When the neutral H interstitial (H_i) in Fe8Al [I4/mmm, tetragonal] (simulation box of 27 atoms) is calculated with DFT (PBEsol), the DOS within ~0.4 eV of EF is 0.920 states/eV per atom, the spin polarization P close to the Fermi level is 23.99 %, the net μ_spin per cell is 47.07 Bohr magnetons and the highest spin magnetic moment among all atomic sites is 2.196 Bohr magnetons.

We ran DFT-LDA on ZrIr2Co [C2/m, monoclinic] and found that its DOS within ~0.4 eV of EF is 1.037 states/eV per atom.

We ran DFT (PBEsol) on TaPt4Zn3 [P4/mmm] and found that its DOS within ~0.4 eV of EF is 0.345 states/eV per atom, its GH is 84.72 GPa, its polycrystalline Young's modulus (Hill) is 224.4 GPa, its C11 is 362.5 GPa, its C12 is 122.3 GPa and its C13 is 171.7 GPa.

We ran DFT (PBEsol) on BaSiGe [Amm2, orthorhombic] and found that its DOS within ~0.4 eV of EF is 0.504 states/eV per atom and its ΔH_mix relative to BaSi2 (P6/mmm) and BaGe2 (P6/mmm) is 25.92 meV/atom.

When neutral antisite Zn on the Y sublattice (Zn_Y) (8-fold site) in Y4FeZn3 [P4/mmm, tetragonal] (simulation box of 32 atoms) is calculated with DFT (PBEsol), the DOS within ~0.4 eV of EF is 0.974 states/eV per atom, the spin polarization P close to the Fermi level is -29.81 % and the highest spin magnetic moment among all atomic sites is 1.723 Bohr magnetons.

We ran rVV10 on Cr at the W position (Cr_W) (site 1 of 2) in W2VSnS8 [Cm, monoclinic] (1 of 4 replaced) (remark: doubtful) and found that its DOS within ~0.4 eV of EF is 0.428 states/eV per atom, its spin polarization P close to the Fermi level is 9.49 %, its net μ_spin per cell is 0.166 Bohr magnetons and its highest spin magnetic moment among all atomic sites is 1.529 Bohr magnetons.

When Cd at the Zn position (Cd_Zn) (site 2 of 3) in ordered CaZn2Ga1.5Al0.5 [P-4m2, tetragonal] (1 of 16 replaced) is calculated with HSEsol, the DOS within ~0.4 eV of EF is 0.278 states/eV per atom.

We ran HSE06 hybrid DFT on a neutral Ir vacancy defect (Vac_Ir) in La8Ir3PdAu4 [R-3m, rhombohedral] (simulation box of 32 atoms) and found that its DOS within ~0.4 eV of EF is 0.557 states/eV per atom.

When Ti3S4Se2 [P3m1, trigonal] is calculated with vdW-DF-cx, the DOS within ~0.4 eV of EF is 0.282 states/eV per atom.

We ran rMS-RPBEl on Hf at the Zr position (Hf_Zr) in MgZrAuAg [F-43m, cubic] (1 of 8 replaced) and found that its DOS within ~0.4 eV of EF is 0.468 states/eV per atom.

We ran MS-PBEl on a neutral Lu vacancy defect (Vac_Lu) in LuIr3B2 [P6/mmm, hexagonal] (simulation box of 36 atoms) and found that its DOS within ~0.4 eV of EF is 0.351 states/eV per atom.

We ran WC on a neutral Ru vacancy in RuNi6Zn [P4/mmm] (32-atom cell) and found that its DOS within ~0.4 eV of EF is 1.386 states/eV per atom, its spin polarization P close to the Fermi level is -11.23 %, its net μ_spin per cell is 6.301 Bohr magnetons and its highest spin magnetic moment among all atomic sites is 0.421 Bohr magnetons.